Compound, Space group, Method, Result, experiment
Be3BaO4, "P-62c, No. 190", AFQMC on cohesion (against r²SCAN), change in cohesive energy on going from DFT to auxiliary-field QMC -0.11 eV atom⁻¹, -
Cs2MnV2O6Br2, Cmm2, r²SCAN+U, calculated lowest direct bandgap 2.25 eV, -
UO2Br2, C2/m, r²SCAN+U, ΔEf -2.3 eV atom⁻¹, UO2Br2 (phase not stated): formation enthalpy -1132.6 kJ/mol (298 K)
PtRh2Ru, "I-4m2, No. 119", DFT-r2SCAN, volume 14 Å^3/atom, -
BaSiH6, "C2/c, No. 15", DFT-PBE, volume 11 Å^3/atom, -
BiNaK2, "P6_3/mmc, No. 194", DFT-PBE, ΔEf -0.4 eV atom⁻¹, -
PbCsBr2Cl, "P4/mmm, No. 123", r²SCAN+rVV10, volume 39 Å^3/atom, -
NaCsO, "R-3m, No. 166", vdW-DF3-opt2, volume 23 Å^3/atom, -